Task: estimate the DFT (r2SCAN) result for cascandite (CaScSi₃O₈(OH)).
Answer: theoretical energy gap 5.85 eV